Cs2PoI6 (Fm-3m) / G0W0 with spin-orbit coupling / theoretical band-gap energy: 2.2 eV
SrCdTlH (P4/nmm) / rev-vdW-DF2 / theoretical band-gap energy: 0.0 eV
LiGaGe6Te2 (P3m1) / DFT-r2SCAN / net spin moment: 0.0 μB per atom
NaBa₄TlN₂ (Cm) / DFT-PBEsol / volumetric mass density: 5.45 g/cm3 / DOS(E_F): 0.44 per eV per atom
Bi₂CdSnO₆ (R3) / DFT-r2SCAN / theoretical minimum direct band gap: 3.57 eV
NaMg2TcN4 (Pmn21) / DFT-r2SCAN / average volume per atom: 14 Å^3/atom
SnPo₂ (P-3m1) / DFT-r2SCAN / volumetric mass density: 8.64 g/cm3 / energy above the lowest-energy combination of other phases: 55 meV per atom / cohesive energy per atom: 2.58 eV atom⁻¹ / DOS(E_F): 0.56 per eV per atom
TiBeP2 (P3m1) / DFT-r2SCAN / theoretical band-gap energy: 0.0 eV
RbTaCl6 (C2/c) / r2SCAN+rVV10 / mean refractive index change per unit pressure: 58.38 10⁻³ per GPa / largest stress-optical coefficient: 29.1 per TPa / highest AO figure of merit for longitudinal acoustic waves: 83.35 10⁻¹⁵ s³/kg / maximum Brillouin figure of merit n⁷p²/(ρv): 704.4 10⁻⁹ m² s/kg
LuRhPdGe₂ (I-4m2) / a learned potential, at 300 K with vibrations, on a structure that the potential relaxed and DFT didn't / V(300 K) from an ML potential including phonons: 17.22 Å^3/atom
Li2S2 (P42/mnm) / DFT-r2SCAN / volumetric mass density: 1.67 g/cm3 / energy above the lowest-energy combination of other phases: 50 meV per atom / cohesive energy per atom: 3.35 eV atom⁻¹
RbHgAuSe₂ (Cmme) / r2SCAN+rVV10 / net spin moment: 0.0 μB per atom
RbCuH₂ (Immm) / DFT-r2SCAN / net spin moment: 0.0 μB per atom
Rb₂TlLu₃O₆ (C2/m) / DFT-r2SCAN / average volume per atom: 16 Å^3/atom
Cd(IO₃)₂ (P2₁) / DFT-r2SCAN / ε_inf: 3.72 / frequency of the lowest Γ-point optical mode: 54 1/cm / highest phonon frequency at Γ with the non-analytical term correction: 831 1/cm / average frequency of the IR-active modes: 143 1/cm
Zn2SeS3 (P21) / DFT-r2SCAN (remark: without LO-TO splitting) / top zone-centre optical mode: 490 1/cm
UOBr₄ (I4/m) / the Bethe-Salpeter equation (on r2SCAN's bands) / first bright exciton's total oscillator strength: 0.11 per nm³ / E(S_1) − E(T_1): 3.7 meV / first bright exciton's oscillator strength in its most strongly absorbed polarisation: 0.2 per nm³ / BSE binding energy of the lowest singlet exciton: 1.486 eV / energy of the first bright exciton relative to the lowest singlet exciton: 565 meV
YCdPb (I4/mmm) / DFT-PBEsol / net spin moment: 0.0 μB per atom
HgAsO₃ (P-31m) / DFT-r2SCAN / electron effective mass: 0.22 m₀
Na5Li4Ta3S12 (I-42m) / DFT-HSE06 / theoretical minimum direct band gap: 3.88 eV / volumetric mass density: 2.96 g/cm3
Ca₂Pt₇AlP₃ (I-4m2) / DFT-r2SCAN / formation energy per atom: -1.0 eV atom⁻¹
NbS2Br2 (C2/m) / HSE06+D3 / net spin moment: 0.0 μB per atom
LiNbIrIn (F-43m) / DFT-HSE06 / theoretical minimum direct band gap: 1.59 eV
wurtz-stannite AgCd2GaSe4 (Pmn21) / HSE06+D3 / average volume per atom: 26 Å^3/atom